First-principles data

crystal & symmetry & system & method & calculated band gap [eV] \\
\hline
PtPdYb2Sb2 & Pmn2_1, No. 31 & 2 + 2 superlattice & DFT-PBEsol & 0.00 \\
TaSe2 & - & sheet & HSEsol & 0.00 \\